Simulation summary

Formula  Symmetry  Case  Theory  Atomic volume [A^3/atom]
Fe13Ni3  No. 123  -  MEAM (force field)  11.7
Sn5S2SeTe2  No. 107  at 6 GPa  PET-OMat-S (machine-learned potential)  26.0
Zn2SeTe  P-4m2  +0.5% biaxial strain in the (100) plane  Stillinger-Weber (force field)  25.8
ordered Ge1.5Si1.5N4  No. 6  under biaxial strain of -1% in the (100) plane  DFT-PBEsol  11.2